{"compound": "urea phase IV (CH4N2O)", "system": "external pressure of 1 GPa", "method": "TASK", "remark": "doubtful", "electron effective mass [mₑ]": 4.07}
{"compound": "rhombohedral SrCa2Ga4O9", "space_group": "#155", "method": "r²SCAN", "electron effective mass [mₑ]": 0.34}
{"compound": "monoclinic MgGeO3", "space_group": "#11", "method": "optB88-vdW", "electron effective mass [mₑ]": 0.37}
{"compound": "monoclinic CaPbHgO2Cl2", "space_group": "#8", "method": "HLE17", "electron effective mass [mₑ]": 0.86}
{"compound": "monoclinic C3H3BrN2S3", "space_group": "#11", "method": "r2SCAN+D3(BJ)", "remark": "doubtful", "electron effective mass [mₑ]": 3.56}
{"compound": "orthorhombic LaLu2TaO7", "space_group": "#63", "method": "LDA", "remark": "doubtful", "electron effective mass [mₑ]": 1.08}
{"compound": "WO3", "space_group": "Pbcn", "system": "+3.6% uniaxial strain along [001]", "method": "TASK", "remark": "doubtful", "electron effective mass [mₑ]": 0.43, "experiment": "unstrained WO3 (P21/c): electron mass = 0.9 m_e (298 K, approximate value)"}
{"compound": "Zr2HfS4Se2", "space_group": "Cm", "method": "rev-vdW-DF2", "remark": "doubtful", "electron effective mass [mₑ]": 0.55}
{"compound": "tetragonal Na2TlAsO4", "space_group": "#121", "method": "BLYP", "electron effective mass [mₑ]": 0.70}
{"compound": "monoclinic Ga6PAs5", "space_group": "#5", "system": "+2% uniaxial strain parallel to [100]", "method": "GLLB-SC", "electron effective mass [mₑ]": 0.05}
{"compound": "2H-WTe2", "system": "external pressure of 4 GPa", "method": "LAK", "electron effective mass [mₑ]": 0.38}
{"compound": "monoclinic C4H10Cl2N10Zn", "space_group": "#15", "system": "external pressure of 12 GPa", "method": "HISS", "electron effective mass [mₑ]": 3.45}